With HSE06 on r²SCAN geometries, we obtain for an O atom (bonded to 4 In; 3.88 Å from the defect) at interstitial H (charge +1; as a hydroxyl; nearest metals Zn at 2.4 Å, In at 2.6 Å, Zn at 2.7 Å, In at 2.7 Å and In at 2.8 Å) in amorphous oxide of In and Zn in the atomic ratio 5:1 (remark: such values missed their lab check; a learned potential made the glass) a NQCC C_Q for ¹⁷O of 2.69 MHz.
Calculations on interstitial O near the interface of amorphous HfO2 on amorphous InGaZnO4 (6.9 Å into the amorphous InGaZnO4 from interface 2, bonded to 1 In + 1 O + 1 Zn at charge 0, bonded to 1 Ga + 3 Zn at charge -2) with TASK (remark: one site in one model; the glass itself may hold the carrier; includes a wider rearrangement of the stack; the defect moves or rebonds away from this site; not converged with the cell's size; its depth differs with its charge; the same calculation in HSE06 missed its lab check) yield an Et − Ev (0/-2), a-InGaZnO4 of 0.73 eV.
With r²SCAN, we obtain for an extra Pt atom in amorphous HfO2 (charge +4, mean over cells' lowest sites) (remark: a learned potential made the glass) a Bader charge on the Pt atom of 1.52 e and a total spin moment M_tot of 0.0 Bohr magnetons.
Calculations on interstitial chromium (Cr_i) in alpha-quartz germania (in the energetically most favorable arrangement on its migration route) with GGA-PBEsol (remark: a rival form or path lies close; the supercell may bias an open shell's anisotropy; not checked against measurements) yield a lowest principal value of the force dipole tensor at defect charge q = +3, Fermi level at the top of the valence band (positive when it dilates the crystal) of -2.3 eV, a median eigenvalue of Pij for q = +3 and EF = Ev (positive = lattice expansion) of -0.3 eV and a maximum eigenvalue of the elastic dipole tensor Pij for q = +3 and EF = E_VBM (positive = expansive) of 2.0 eV.
With PBEsol ΔSCF on r²SCAN+rVV10 geometries, we obtain for a Ni atom (in H3N2Ni; bonded to 2 N, and to 2 O of the surface) of the adsorbed product of the step O-Ni(acac)* + N2H4 → O-Ni(NHNH2)* + Hacac (earlier: Ni(acac)2 binds at O-H and loses acac as Hacac) on α-cristobalite SiO2(101) with 4.9 Q³ silanols/nm² (areal coverage of 0.61 per square nanometer) (remark: not checked against measurements; the product may have lower forms; less sure, as electrons probably drifted into a level that the hole pulls down; less sure for a transition metal in a compound) a core-level Ni 2p3/2 binding-energy shift (relative to Ni bonded to 4 O in gaseous Ni(acac)2) of 0.41 eV.
With r²SCAN+rVV10, we obtain for antimony-site zinc (ZnSb) in stibnite (antimony sulfide) (4c site, 6-fold coordinated by sulfur, average site–S distance 2.84 Å) a distance between Zn and its nearest neighbor S in the +1 charge state of 2.32 Å, an off-center distance of the Zn dopant, charge state +1 of 0.77 Å, a distance between Zn and its nearest neighbor S in the -1 charge state of 2.25 Å and an off-center distance of the Zn dopant, charge state -1 of 1.07 Å.
Calculations on Zn2SnO4 (P4122) with Cl on 3.12% of the O sites (1.5×10²¹ cm⁻³) (periodic array of neutral dopants, site beside 3 Zn and 1 Sn, at the undoped r2SCAN lattice, site symmetry 1, no spin-orbit coupling) with r²SCAN (remark: the same calculation in HSE06 missed its lab check) yield an εF − εv of 3.414 eV, an energy upshift ΔE of the fundamental absorption edge of 1.402 eV, an electron optical effective mass of 0.478 mₑ and an unscreened plasma energy ħω_p of 2.11 eV.
Calculations on the aqueous oxidation of the Si-Ge bond of Si(OH)-Ge at a corner of a ten-atom cage cut from silicon and capped with H, as on a (111) face, with Si elsewhere (a cluster model of SiGe) by H2O2 (reactants plus 3 explicit H2O, etchant conc. 1 M, multistep oxidative route) with ωB97M-V/SMD//B3LYP-D4 (remark: this method missed its lab check; in ωB97M-V/SMD it lies below a neighboring minimum, so is no barrier from that side) yield a Gibbs free energy of the first transition state (Si-O bond formation and H transfer) relative to the separated reactants at 25 °C of 71.5 kJ mol⁻¹.
With HSE06 ΔSCF on r²SCAN+rVV10 geometries, we obtain for a Cl atom (in Cl2Si; bonded to Si; one of 2 alike) of the adsorbed product of the step SiCl3* → SiCl2* + Cl* (earlier: Si2Cl6 dissociates at its bond to SiCl3; SiCl3 = trichlorosilyl) on bare Ge(100), with buckled dimers (p(2×2)) (coverage 0.78 per nm²) (remark: not checked against measurements; the product may have lower forms) a Cl 2p3/2 core-electron binding energy shift (ΔCEBE) relative to Cl bound to Si in an isolated Si2Cl6 molecule of -2.60 eV.
With r²SCAN ΔSCF, we obtain for an In atom (neighbours O at 2.14, 2.14, 2.15, 2.19 and 2.22 Å; H at 2.06 Å; nearest metal In at 3.19 Å; 2.06 Å from the defect) at an O vacancy holding one H (charge +1; as H on metal; the missing O was bonded to 3 In; nearest metals In at 2.1 Å, In at 2.2 Å, In at 2.2 Å, In at 3.0 Å and In at 3.5 Å) in amorphous phase of In-Ga-Zn-O with 4:1:1 cation stoichiometry (remark: not checked against measurements; a learned potential made the glass; without the cell's charged background, about 0.2 eV higher per unit of positive charge) an EB(In 3d) − ⟨EB(In 3d, defect-free film)⟩ of 0.28 eV.
Calculations on a missing O atom near the SiO2-on-4H-SiC interface on the polar faces (model 3) (0.6 Å into the amorphous SiO2 from interface 2, the C face, (000-1), of 4H-SiC against SiO2, total charge 0, reaction: Si-C + H2 → Si-H + H-C) with HSE (remark: one path at one site in one model; may include a change elsewhere in the stack; not checked against measurements) yield an activation energy of the forward reaction of 2.77 eV, a reverse reaction barrier of 2.36 eV and an energy difference between final and initial states, E_f − Ei of 0.41 eV.
With r²SCAN, we obtain for Mo on Zn's site in Zn2SnO4 (P4122) (on the 4a site with 6 O neighbours at a mean 2.13 Å) a distance between Mo and its nearest neighbor O in the +1 charge state of 2.08 Å and an off-center distance of the Mo dopant, charge state +1 of 0.08 Å.
With r²SCAN+rVV10, we obtain for a free-standing (111) film of 6 cation layers cut from monoclinic (P21/c) ZrO2 (bare, doped with 1 Ti for Zr per 49 Å² cell, dopants in the second cation layer) (remark: not checked against measurements; the k-mesh can miss a band edge) a vacuum level on the side nearer the dopants minus the valence band edge energy of 7.11 eV, an ionization energy I of the face farther from the dopants of 6.98 eV, an electron affinity (EA) at the face closest to the dopants of 3.68 eV, a far-side electron affinity of 3.55 eV and a theoretical band gap Eg (counting any surface states) of 3.43 eV.
With r²SCAN, we obtain for the Zr_Cu–Cl_Cu defect pair in cubic copper (Fm-3m, #225) (108-site cell, d_pair = 4.59 Å, site-to-site distance 4.37 Å, 2 host neighbors in common) (remark: this method missed its lab check on indium's pairs in Cu and Ag) a binding energy Eb (positive values indicate an attractive interaction) of 0.064 eV.
Calculations on an O atom (neighbours Ga at 1.91 Å (which has 4 O), Zn at 1.92 Å (4 O), Zn at 1.98 Å (4 O), Zn at 2.17 Å (4 O); 3.84 Å from the defect) at an O vacancy (charge 0; the missing O was bonded to 2 Ga and 1 Zn; nearest metals Ga at 1.5 Å, Ga at 1.7 Å, Ga at 3.5 Å, Ga at 3.6 Å and Zn at 3.6 Å) in amorphous oxide of Ga and Zn in the atomic ratio 1:1 (broadened by 1 eV, energy scale aligned to the experimental peak of ZnO) with LAK with a full core hole on r²SCAN geometries (remark: such values missed their lab check; a learned potential made the glass; includes a lasting rearrangement of the glass) yield an E_onset (O K-edge, σ = 0.25 Mb) of 532.54 eV, an intensity-weighted mean energy of the O K-edge absorption (528–548 eV) of 538.51 eV, a 1st peak energy in O K-XANES (of 3 peaks) of 535.3 eV, an O K-edge absorption peak energy (2nd of 3 peaks) of 537.6 eV and a position of the 3rd of 3 oxygen K-edge X-ray absorption peaks of 542.7 eV.
Calculations on a Co atom (in C11H10Co2O5; bonded to 4 C, and to Pt of the surface) of the adsorbed product of the step CCTBA → CO* + C11H10Co2O5* (CCTBA dissociates at its Co-C bond) on bare Pt(111) (coverage 0.94 per nm²) with PBEsol ΔSCF on r²SCAN+rVV10 geometries (remark: its lab check passed, but had no case like this; the program warned about the relaxation's electronic state; its calibration, in a metal, may not carry over; the product may have lower forms; less sure for a transition metal in a compound) yield a Co 2p3/2 BE (vs. EF, one-point calibration to experiment) of 779.16 eV.